First-principles data

gaseous FeCl(CO)4, name: tetracarbonylchloroiron
functional: ωB97M-V//ωB97X-D3(BJ)
Fe 3d weight in the excess-electron MO of the relaxed anion: 59 %
C 2p weight in the excess-electron MO of the relaxed anion: 18 %
O 2p weight in the excess-electron MO of the relaxed anion: 12 %
C 2s weight in the excess-electron MO of the relaxed anion: 4 %
r.m.s. radius of the attached electron's orbital in the geometry-optimised anion: 1.6 angstrom

gaseous FeCp(SiH3)(CO), name: carbonyl(cyclopentadienyl)(silyl)iron
functional: ωB97M-V//ωB97X-D3(BJ)
Fe 3d weight in the excess-electron MO of the relaxed anion: 88 %
C 2p weight in the excess-electron MO of the relaxed anion: 6 %
r.m.s. radius of the attached electron's orbital in the geometry-optimised anion: 1.1 angstrom

gaseous FeCpH, name: (cyclopentadienyl)hydridoiron
functional: ωB97M-V//ωB97X-D3(BJ)
Fe 3d weight in the excess-electron MO of the relaxed anion: 70 %
Fe 4s weight in the excess-electron MO of the relaxed anion: 25 %
residual weight of the relaxed anion's extra-electron orbital after projecting out the occupied free-atom shells: 4 %
r.m.s. radius of the attached electron's orbital in the geometry-optimised anion: 1.4 angstrom

gaseous Fe(C2Me2)(CO)3, name: (2-butyne)tricarbonyliron
functional: ωB97M-V//ωB97X-D3(BJ)
Fe 3d weight in the excess-electron MO of the relaxed anion: 63 %
C 2p weight in the excess-electron MO of the relaxed anion: 18 %
C 2s weight in the excess-electron MO of the relaxed anion: 10 %
residual weight of the relaxed anion's extra-electron orbital after projecting out the occupied free-atom shells: 5 %
r.m.s. radius of the attached electron's orbital in the geometry-optimised anion: 1.5 angstrom